Crystal  Case  Theory  Remark  d_min(Cu–Cu) [Å]  Upper end of the Cu–Cu bond-length range [Å]  Cu(surface)-Si(adsorbate) bond distance [Å]
bare Cu(111) slab  surface Cu atom (bonded to 9 Cu, and to Si of the adsorbate; level with the adsorbate-free surface's top heavy atom; one of 2 alike) beside reacted SiH2I2 (split into H2ISi (on Cu) and I (on Cu)), surface concentration Γ = 1.14 nm⁻²  r2SCAN+rVV10  other products may be lower  2.49  2.54  2.52